Computed values

ωB97M(2) with measured sublimation enthalpies and rev-vdW-DF2's formation energy of the solid predicts that the reaction Cu(P(CH3)3)Cp(g) + 2 AlH3(N(CH3)3)(g) → CuAl(s) + AlCp(g) + 2 N(CH3)3(g) + P(CH3)3(g) + 3 H2(g) (remark: the same calculation in ωB97M-V missed its lab check) has a reaction enthalpy ΔH at T = 298 K of 0.76 eV. ωB97M(2) with measured sublimation enthalpies and rev-vdW-DF2's formation energy of the solid gives the reaction Ni(iPr-dad)2(g) + 15/2 AlI3(g) → NiAl(s) + 13/2 AlI(g) + 6 C2H2(g) + 4 HCN(g) + 16 HI(g) (iPr-dad: 1,4-diisopropyl-1,4-diazabutadiene) (remark: the same calculation in ωB97M-V missed its lab check) a reaction enthalpy ΔH at T = 298 K of 43.73 eV. ωB97M-V with measured sublimation enthalpies gives the reaction Ni(CH2CHCH2)2(g) + 4 chd(g) → Ni(s) + 4 C6H6(g) + 3 C2H4(g) + 3 H2(g) (chd: 1,3-cyclohexadiene) (remark: this method missed its lab check) a reaction enthalpy ΔH at T = 298 K of -1.97 eV. ωB97M(2) with measured sublimation enthalpies predicts that the conversion of gaseous W(C6H6)2 + 6 O2 into solid W and gaseous C6H6 + 6 CO2 + 3 H2 (remark: the same calculation in ωB97M-V missed its lab check) has a reaction enthalpy ΔH at T = 298 K of -26.59 eV.